Simulation summary

Within LAK on r²SCAN geometries, an O atom (bonded to 1 In and 2 Zn; 3.66 Å from the defect) at interstitial H (charge -1; as H on metal; nearest metals Zn at 1.8 Å, In at 2.0 Å, Ga at 2.8 Å, Ga at 3.1 Å and In at 3.2 Å) in InGaZnO₄ in the amorphous state (remark: such values missed their lab check; a learned potential made the glass; usually not the lowest form at this charge) is found to have an electric quadrupole coupling constant C_Q of the O-17 nucleus of 2.84 MHz.